## C on O's site with added H near the interface of amorphous SiO2 on amorphous InGaZnO4 (model 2), 6.6 Å into the amorphous InGaZnO4 from interface 1
DFT-r2SCAN results
remark: one site in one model; includes a wider rearrangement of the stack; the passivant doesn't stay bonded at the defect; not checked against measurements
dissociation energy for release of a free H atom, defect charge q = 0 in both initial and final states: 2.87 eV